Q: What does r2SCAN shifted to the HSE06 gap give for KY(CO3)2 (C2/c)?
A: The direct optical absorption onset E_onset at 1 μm⁻¹ is 6.98 eV, the theoretical excess of the optical onset over the energy gap is 0.79 eV, the direct optical absorption onset E_onset at 10 μm⁻¹ is 7.65 eV, the direct contribution to the absorption coefficient at 589 nm is 0.00 per μm and the limiting efficiency of a 0.5-micrometre-thick solar cell based on the direct absorption spectrum is 0.0 %.

Q: What does r2SCAN give for the Ba-Cu-Al compound BaCuAl2 (R-3m)?
A: The avg. Bader vol. (Ba) is 31.7 Å^3, the avg. Bader vol. (Cu) is 27.9 Å^3 and the avg. Bader vol. (Al) is 19.8 Å^3.

Q: What does r2SCAN give for Zr2WPt (P4/mmm)?
A: The Re εr at 633 nm wavelength is 4.6 and the ε2 at 633 nm is 29.

Task: estimate the r2SCAN shifted to the HSE06 gap result for Ga2Al2Sb2O9 (Pbam).
Answer: direct optical absorption onset E_onset at 1 μm⁻¹ 4.60 eV, theoretical excess of the optical onset over the energy gap 0.64 eV, direct optical absorption onset E_onset at 10 μm⁻¹ 5.00 eV, direct contribution to the absorption coefficient at 589 nm 0.00 per μm and limiting efficiency of a 0.5-micrometre-thick solar cell based on the direct absorption spectrum 0.0 %

Q: What does r2SCAN shifted to the HSE06 gap give for BaTaO2N (P4mm)?
A: The ordinary refractive index at 589 nm is 2.25 and the refractive index n in the crystallographic c direction at λ = 589 nm is 2.53.

Q: What does r2SCAN give for the magnesium nickel silicide MgNiSi (Pnma)?
A: The avg. Bader vol. (Mg) is 5.6 Å^3, the avg. Bader vol. (Ni) is 16.7 Å^3 and the avg. Bader vol. (Si) is 19.9 Å^3.

Task: estimate the HSE06 result for the potassium holmium uranium sulfide K3Ho3US8 (R-3m) (remark: 4f levels left out).
Answer: theoretical VBM–CBM gap 2.78 eV

Q: What does r2SCAN give for the Ti-Rh-Pd-Au compound TiRhPdAu (Pmmm)?
A: The colour parameter L* is 86, the CIELAB a* is -3, the b* is 3 and the C* (CIELAB color) is 4.